DFT (PBEsol) predicts that the (001) surface of alpha-cristobalite BeF2 (space group P41212) (6.6 Å film) has an ionization potential of 9.39 eV.

DFT (PBEsol) predicts that a (11-20) slab of molybdenum nickel silicide MoNi₂Si₃ (space group R3m) (5.6 Å film) has a workfunction of 4.59 eV.

r2SCAN+rVV10 gives Co_Ca in davemaoite (monocalcium silicate) (space group Pm-3m) (25% Co) a net spin magnetic moment per cell of 3 μB.

r2SCAN meta-GGA gives Sb substituting for Cu in CaCuPtO4 (space group Imma) (1 in 4) a lattice parameter a of 6.065 Å, a b of 6.212 Å, a lattice constant c of 9.892 Å, a mean distance between the dopant and its 4 nearest neighbours of 2.275 Å and a change in cell volume per atom of 4.053 %.

HSE06 hybrid DFT predicts that Rb₂AsOF₅ (space group I4mm) has a calculated band gap Eg of 5.47 eV.

DFT (PBEsol) gives Br_F in LaSF (lanthanum sulfofluoride) (space group P4/nmm) (6.25% Br) a calculated maximum gap around the Fermi energy of 1.204 eV and a calculated energy of the lowest unoccupied state relative to the highest occupied state of 1.204 eV. Measurements on undoped LaSF (tetragonal, PbFCl type, P4/nmm) find an optical gap of 3.0 eV (diffuse reflectance).

r2SCAN meta-GGA predicts that a neutral Ti-on-Nb antisite (next to 8 Nb) in TiNb3 (space group Fm-3m) (32-atom cell, Ti-rich) has a defect formation energy of 0.21 eV.

HISS gives Y2Pt3AuAl4 (space group P-4m2) a near-Fermi-level density of states (DOS, window half-width ≈ 0.4 eV) of 0.450 states/eV per atom.

DFT (PBEsol) gives MnPt₂Al₄ intermetallic (space group R-3m) a near-Fermi-level density of states (DOS, window half-width ≈ 0.2 eV) of 0.677 states/eV per atom, a spin polarisation in the vicinity of the Fermi level of -75.43 % and a largest atomic spin magnetic moment of 1.967 μB.

MS1 predicts that Ge2Sb4STe7 (space group Pm) (remark: doubtful: it includes the strain energy of another functional's geometry) has an E_form of -0.08 eV atom⁻¹.

BEEF-vdW predicts that the vanadium manganese tin silicide V₂MnSn₃Si₃ (space group C2) has a net magnetization of 0.11 μB/atom.

SevenNet-0 (machine-learned potential) gives IrSbAs (001) (space group P2₁/c) (8.8 Å film) a surface formation energy of 0.86 J m-2.

rev-vdW-DF2 gives AlGaGe2S6 (space group P312) an absorption edge at α = 10 μm⁻¹ of 2.080 eV, an optical reflectivity at a wavelength of 589 nm of 34.86 %, an index of refraction at 589 nm of 3.807, a 589 nm extinction coefficient of 0.520, an index of refraction at 193 nm of 2.381 and a 193 nm extinction coefficient of 1.913.

rVV10 predicts that a two-dimensional crystal of PtOF₂ (space group Pca2₁) (2 layers) has an electron affinity χ of 8.53 eV.

HSE06+D3 predicts that Ga2AlInSe6 (space group Cm) has an alloy formation enthalpy from the Cmc21 parent compounds GaAlSe₃ and GaInSe₃ of 5.546 meV per atom.

r2SCAN meta-GGA gives Mg_Ir (site 1 of 2) in TaIr intermetallic (space group Pmma) (1 in 12) a substitution energy of 2.27 eV.

N12-SX gives Cd₂OTe (110) (space group I-42d) (6.1 Å film) a calculated band gap Eg of 1.73 eV.

HSE06 hybrid DFT predicts that La₂PTe (11-20) (space group R3m) (4.2 Å film) has a workfunction of 3.10 eV.

DFT-LDA gives a neutral S vacancy (next to 2 In and 2 Sc) in ScIn2S4 (space group Imma) (28-atom cell) a near-Fermi-level density of states (DOS, window half-width ≈ 0.4 eV) of 0.310 states/eV per atom.

r2SCAN+SOC gives Ti5Sb (space group Cmmm) an E_form of -0.27 eV atom⁻¹.

r2SCAN meta-GGA gives the tantalum niobium cobalt silicide TaNbCoSi₂ (space group Imm2) a V/N of 13.9 Å^3/atom.

DFT (PBEsol) gives MgCuAgGeO₄ (space group I-4) a calculated band gap Eg of 0.00 eV.

optB88-vdW predicts that ordered W₀.₆₂₅Mo₀.₃₇₅ (10-10) (space group R32) (10.2 Å film) (remark: doubtful: it includes the strain energy of another functional's geometry) has a surface formation energy of 3.58 J m-2.

r2SCAN meta-GGA gives ordered Mg₀.₂₅Zn₀.₇₅O (100) (space group I4/mmm) (10.6 Å film) a surface formation energy of 0.90 J m-2.

SCAN+rVV10 gives a (10-10) slab of Mg₂Ga intermetallic (space group R32) (9.2 Å film) a workfunction of 3.59 eV.

r2SCAN meta-GGA predicts that Zn_Cu in ytterbium copper antimonide YbCuSb (space group P6₃/mmc) (1 in 8) (remark: doubtful: the average over energy may be far from the value at the Fermi level itself, and can even change the other way) has a near-Fermi-level density of states (DOS, window half-width ≈ 0.4 eV) of 2.879 states/eV per atom.

BLYP gives the (101) surface of CsCo2S2 (space group I4/mmm) (10.7 Å film) a near-Fermi-level density of states (DOS, window half-width ≈ 0.2 eV) of 1.112 states/eV per atom, a spin polarisation in the vicinity of the Fermi level of -15.82 % and a largest atomic spin magnetic moment of 1.711 μB.

HSE06 hybrid DFT predicts that a (11-20) slab of calcium lanthanum nickel germanide CaLaNi₄Ge₂ (space group P-6m2) (10.2 Å film) has a workfunction of 3.51 eV.

DFT (PBEsol) predicts that Au_Zn (site 3 of 3) in Ag₂CdZn₃Ga₂S₈ (space group P1) (1 in 6) has a lattice parameter a of 6.429 Å, a b of 6.650 Å, a lattice constant c of 7.809 Å, a mean distance between the dopant and its 4 nearest neighbours of 2.430 Å and a change in cell volume per atom of 0.702 %.

vdW-DF2 gives Mg₃ZnAl₃ intermetallic (space group P6₃/m) (remark: doubtful) a near-Fermi-level density of states (DOS, window half-width ≈ 0.4 eV) of 0.370 states/eV per atom.

HSE12s predicts that S substituting for N (next to 3 Hf and 3 Nb) in HfTiNbN3 (space group P3m1) (1 in 27) (remark: doubtful: the result may have an error that comes from the set-up or the analysis) has a near-Fermi-level density of states (DOS, window half-width ≈ 0.4 eV) of 0.321 states/eV per atom.

HSE06 hybrid DFT predicts that a neutral Al interstitial in Ba4ZnAl (space group P4/mmm) (24-atom cell) has a near-Fermi-level density of states (DOS, window half-width ≈ 0.4 eV) of 0.759 states/eV per atom.